DFT results

formula; space group; case; theory; result
CsCoCl3; R-3m; on the lattice of CsMnCl3; GGA-PBEsol; magnetic moment 0.60 μB/atom
TaNb3Sb4; Pmm2; at 1.5 GPa; GGA-PBE; volume 21.2 Å³/atom